Computed values

a free-standing (001) film of 6 cation layers cut from polar orthorhombic (Pca21) Hf0.5Zr0.5O2, polar axis c, Hf and Zr in alternate planes, with 1 HCl taken up on each face per 26 Å² cell, faces named by its polarization as cut by r2SCAN+rVV10 (remark: not checked against measurements; the film left that phase as it relaxed, and what it became depends on the search) → average bond length d_avg of Cl coordinated to 2 metal atoms at the surface with positive polarization charge 2.63 Å, average Bader charge on Cl atoms bonded to 2 cations at the positively polarized surface -0.67 e, average bond length d_avg of O coordinated to 3 metal atoms at the surface with positive polarization charge 2.09 Å, average Bader charge on O atoms bonded to 3 cations at the positively polarized surface -1.30 e